Computed values

NiCoMnMo4B7N7Se2S6Cl6 in P-3 | r2SCAN+rVV10 | formation enthalpy -1.2 eV/atom
CaTiC in Cmcm | DFT (r2SCAN) | density 2.57 g/cm³ | crystal binding energy relative to isolated atoms 5.39 eV/atom
BeB2O4 (100) surface in Pna2_1 | DFT (r2SCAN) | ionisation energy 7.4 eV
BaZrNbSe5 in P1 | DFT (r2SCAN) | cell volume per atom 29 Å3/atom
CdMn2UO6 in R3 | r2SCAN+U+rVV10 | magnetic moment 0.0 Bohr magnetons per atom
Cu15Fe3Sc16AlTiO38N in Cm | r2SCAN+U | cell volume per atom 12 Å3/atom
Ca3O2 in P4/nmm | DFT (r2SCAN) | magnetic moment 0.0 Bohr magnetons per atom
AlZrMoS5 in I-4m2 | r2SCAN+rVV10 | formation enthalpy -1.3 eV/atom